Calculated properties

Crystal & System & Theory & Remark & Thermochemical threshold energy at 0 K [eV] \\
\hline
gas-phase dissociative electron attachment e⁻ + AlMe2(hfac) → AlMe2⁻ + hfac & hfac: hexafluoroacetylacetonato & B2GP-PLYP-D3(BJ)//ωB97X-D3(BJ) & not checked against measurements & 5.35 \\
dissociative electron capture by gaseous Zr(OH)₂ to form the Zr(OH)⁻ anion and neutral OH & - & CCSD(T)//ωB97X-D3(BJ) & not checked against measurements; a ground state's spin is unsure & 4.89 \\
gas-phase DEA reaction MoO₂I₂ + e⁻ → MoOI₂ + O⁻ & - & r2SCAN-D4//ωB97X-D3(BJ) & not checked against measurements & 4.85 \\
the gas-phase dissociative electron attachment e⁻ + As(tBu) → As⁻ + tBu & - & CCSD(T)//ωB97X-D3(BJ) & not checked against measurements & 1.30 \\
gas-phase dissociative electron attachment e⁻ + ZrCpF → ZrF + Cp⁻ & - & CCSD(T)//ωB97X-D3(BJ) & not checked against measurements; a ground state's spin is unsure & 2.79 \\
gas-phase dissociative electron attachment e⁻ + SiF(OMe) → Si(OMe) + F⁻ & - & ωB97M-V//ωB97X-D3(BJ) & not checked against measurements & 3.25 \\
the gas-phase dissociative electron attachment e⁻ + CH3CCl3 → CH3CCl2 + Cl⁻ & parent molecule: 1,1,1-trichloroethane & B2GP-PLYP-D3(BJ)//ωB97X-D3(BJ) & not checked against measurements & -0.47 \\
AsHF⁻ formation by electron attachment to gas-phase AsHF₂ with loss of a neutral fluorine atom & - & B2GP-PLYP-D3(BJ)//ωB97X-D3(BJ) & not checked against measurements & 3.45 \\
dissociative electron capture by gaseous Mo(CO)₂(PF₃) to form the Mo(CO)(PF₃)⁻ anion and neutral CO & - & ωB97M-V//ωB97X-D3(BJ) & not checked against measurements & 1.09 \\
the gas-phase dissociative ionization e⁻ + SbBr3 → SbBr2 + Br⁺ + 2 e⁻ & - & CCSD(T)//ωB97X-D3(BJ) & not checked against measurements & 14.38 \\
the gas-phase dissociative ionization e⁻ + SnMe2Br → SnMeBr⁺ + CH3 + 2 e⁻ & - & PBE0-D3(BJ)//ωB97X-D3(BJ) & not checked against measurements & 9.72 \\
the gas-phase dissociative ionization e⁻ + Re(OH) → Re⁺ + OH + 2 e⁻ & - & r2SCAN-D4//ωB97X-D3(BJ) & not checked against measurements; includes a large, rough spin-orbit shift & 11.15 \\
process InF(OH)(g) + e⁻ → In(OH)(g) + F⁺(g) + 2e⁻ & - & CCSD(T)//ωB97X-D3(BJ) & not checked against measurements & 20.12 \\
gas-phase dissociative ionization e⁻ + MoO2Et → Mo(O)Et⁺ (rearranged) + O + 2 e⁻ & - & ωB97M-V//ωB97X-D3(BJ) & not checked against measurements; unsure, as CCSD(T) disagrees; a ground state's spin is unsure & 13.68 \\
dissociative ionization of gaseous BaF by electron impact to form Ba⁺ + F + 2 e⁻ & - & PBE0-D3(BJ)//ωB97X-D3(BJ) & not checked against measurements & 11.13 \\
gas-phase dissociative ionization e⁻ + CdMe → Cd⁺ + CH3 + 2 e⁻ & - & PBE0-D3(BJ)//ωB97X-D3(BJ) & not checked against measurements & 9.23 \\
gas-phase dissociative ionization e⁻ + SiHEt → SiEt + H⁺ + 2 e⁻ & - & r2SCAN-D4//ωB97X-D3(BJ) & not checked against measurements & 16.73 \\
the gas-phase dissociative ionization e⁻ + CF3OCHF2 → CHF2OCF2⁺ + F + 2 e⁻ & parent molecule: difluoromethyl trifluoromethyl ether & CCSD(T)//ωB97X-D3(BJ) & - & 13.26 \\
C₂HF₃⁺ formation from gas-phase CH₂FCF₂ (e⁻ + CH₂FCF₂ → C₂HF₃⁺ + H + 2e⁻) & parent molecule: 1,1,2-trifluoroethyl radical & CCSD(T)//ωB97X-D3(BJ) & not checked against measurements & 11.88 \\
gas-phase dissociative ionization e⁻ + Mo(CO)(CNMe) → Mo(CO) + CNMe⁺ + 2 e⁻ & CNMe: methyl isocyanide & PBE0-D3(BJ)//ωB97X-D3(BJ) & not checked against measurements; a ground state's spin is unsure & 13.04 \\
reaction Co(C₂H₄)₂(g) + e⁻ → Co(C₂H₄)⁺(g) + C₂H₄(g) + 2e⁻ & - & r2SCAN-D4//ωB97X-D3(BJ) & not checked against measurements; the double hybrid and the other functionals disagree & 8.48 \\
electron-induced dipolar dissociation of gaseous MoOCl into O⁻ and MoCl⁺ & - & CCSD(T)//ωB97X-D3(BJ) & not checked against measurements; some of this molecule's thresholds have a large triples correction & 13.11 \\
gas-phase dissociative electron attachment e⁻ + InEtCl2 → InCl2⁻ + C2H5 & - & r2SCAN-D4//ωB97X-D3(BJ) & not checked against measurements & -1.00 \\
HfCl₂⁻ formation by electron attachment to gas-phase HfOCl₂ with loss of a neutral oxygen atom & - & B2GP-PLYP-D3(BJ)//ωB97X-D3(BJ) & not checked against measurements & 6.00 \\